First-principles data

r2SCAN+SOC predicts that a neutral vacancy on the Os sublattice in BaOs4Sb12 skutterudite (34-atom cell, from the pure elements) (remark: doubtful: it includes the strain energy of another functional's geometry) has a formation energy of 1.2 eV.
PBEsol gives neutral N in an interstitial position in AgIn2 (Fm-3m) (24-atom cell, In-rich) (remark: doubtful) a formation energy of 2.4 eV.
r2SCAN+rVV10 gives a neutral vacancy on the Pd sublattice in CoPd2Ni9 (P4/mmm) (48-atom cell, from the pure elements) (remark: doubtful: it includes the strain energy of another functional's geometry) a formation energy of 1.9 eV.
r²SCAN predicts that a neutral Ca self-interstitial in Ca5P3H (P6_3/mcm) (36-atom cell, from the pure elements) has a formation energy of 3.1 eV.
TPSS gives a neutral vacancy on the Ge sublattice in CaIrO3-type MnGeO3 (30-atom cell, from the pure elements) (remark: not the ground state; doubtful: it includes the strain energy of another functional's geometry) a formation energy of 1.8 eV.
PET-OMat-S (machine-learned potential) predicts that a neutral vacancy on the Au sublattice in MgAuSb (I-4m2) (under -2% of biaxial strain in the (001) plane, 24-atom cell, from the pure elements) has a formation energy of 0.8 eV.
HSE06 predicts that a neutral vacancy on the Nb sublattice (site 1 of 4) in TiNb4TaC6 (P1) (36-atom cell, from the pure elements) (remark: doubtful: it includes the strain energy of another functional's geometry) has a formation energy of 5.4 eV.
r²SCAN gives a neutral vacancy on the Hf sublattice in Sc3Hf3MnBi2 (P-62m) (27-atom cell, from the pure elements) (remark: doubtful: it includes the strain energy of another functional's geometry) a formation energy of 1.9 eV.
r²SCAN predicts that a neutral Cu-on-Mo antisite defect in Ti3Mo2Cu (P4/mmm) (24-atom cell, from the pure elements) has a formation energy of -0.2 eV.
MACE-MPA-0 (machine-learned potential) predicts that a neutral Y vacancy (site 2 of 3) in Y5Sc3As8 (R-3m) (32-atom cell, from the pure elements) has a formation energy of 5.5 eV.
optB88-vdW gives a neutral Ga-on-In antisite in InGa3AsSb3 (R3m) (32-atom cell, from the pure elements) (remark: doubtful: it includes the strain energy of another functional's geometry) a formation energy of -0.5 eV.
HSE06 gives a neutral vacancy on the Br sublattice in CsInBr2 (C2/c) (32-atom cell, from the pure elements) (remark: doubtful: it includes the strain energy of another functional's geometry) a formation energy of 3.2 eV.
optB88-vdW predicts that a neutral Se interstitial in Pt2SSe2Te (Pm) (24-atom cell, from the pure elements) (remark: doubtful: it includes the strain energy of another functional's geometry) has a formation energy of 2.9 eV.
LDA gives a neutral Y-on-Al antisite in YAlN2 (P-4m2) (32-atom cell, from the pure elements) (remark: doubtful: it includes the strain energy of another functional's geometry) a formation energy of -1.0 eV.
PET-MAD-S 1.6 (machine-learned potential) gives a neutral vacancy on the Ge sublattice in Ti6Ge2Si (P31m) (54-atom cell, from the pure elements) a formation energy of 3.8 eV.
r²SCAN predicts that neutral H in an interstitial position in Pt4Au5 (I4/mmm) (27-atom cell, Pt-rich) (remark: doubtful) has a formation energy of 0.3 eV.
SevenNet-l3i5 (machine-learned potential) predicts that neutral F in an interstitial position in Cd3HgZn3S7 (R3m) (42-atom cell, from the pure elements) has a formation energy of -2.2 eV.
HSE06 gives a neutral vacancy on the Al sublattice (4-fold site) in BaZnAl3 (I4mm) (45-atom cell, from the pure elements) (remark: doubtful: it includes the strain energy of another functional's geometry) a formation energy of 1.4 eV.
PBEsol+D3(BJ) gives a neutral vacancy on the K sublattice (6-fold site) in K2SnSeTe (P-1) (30-atom cell, from the pure elements) (remark: doubtful: it includes the strain energy of another functional's geometry) a formation energy of 2.6 eV.
PET-OMat-S (machine-learned potential) predicts that a neutral vacancy on the Ir sublattice (next to 6 Ca and 3 Sn) in CaIrSn (P31m) (27-atom cell, from the pure elements) has a formation energy of 0.5 eV.
r²SCAN gives neutral H in an interstitial position in GeSi5 (R3) (48-atom cell, Si-rich) a formation energy of 1.7 eV.
SevenNet-l3i5 (machine-learned potential) gives a neutral vacancy on the Ti sublattice (site 2 of 2) in Ti4ZnInO2 (P-6m2) (32-atom cell, from the pure elements) a formation energy of 0.7 eV.
HSE06+D3(BJ) predicts that a neutral Se-on-Ga antisite defect in In3GaTeSe3 (Pmn2_1) (32-atom cell, from the pure elements) (remark: doubtful: it includes the strain energy of another functional's geometry) has a formation energy of 2.0 eV.
r²SCAN predicts that a neutral vacancy on the Bi sublattice in CaBi2O6 (P-31m) (27-atom cell, from the pure elements) has a formation energy of 7.7 eV.
PBEsol gives neutral B in an interstitial position in SrPtAl2 (R-3m) (32-atom cell, from the pure elements) a formation energy of 0.6 eV.
MACE-MPA-0 (machine-learned potential) gives a neutral Mn-on-Sc antisite defect in spinel Sc2MnS4 (28-atom cell, from the pure elements) (remark: not the ground state) a formation energy of 3.5 eV.
r2SCAN+D3(BJ) predicts that a neutral vacancy on the Ti sublattice in Zr2Ti2VN5 (R-3m) (40-atom cell, from the pure elements) has a formation energy of 3.5 eV.
PET-OMat-S (machine-learned potential) predicts that a neutral vacancy on the Al sublattice in Sc2Co3Al (R-3m) (24-atom cell, from the pure elements) has a formation energy of 2.7 eV.
r²SCAN gives a neutral vacancy on the Si sublattice in ZrPd2Si2 (I4/mmm) (25-atom cell, from the pure elements) a formation energy of 2.1 eV.
PBEsol gives a neutral vacancy on the S sublattice (site 1 of 2) in K2CdSnS4 (C2) (32-atom cell, from the pure elements) a formation energy of 1.6 eV.
revTPSS predicts that a neutral Zn interstitial in Cd4Zn3S4Se3 (R3m) (42-atom cell, from the pure elements) (remark: doubtful: it includes the strain energy of another functional's geometry) has a formation energy of 2.3 eV.
HSE06 gives neutral B in an interstitial position in Hf4CuGa (P4/mcc) (24-atom cell, from the pure elements) (remark: doubtful: it includes the strain energy of another functional's geometry) a formation energy of 0.1 eV.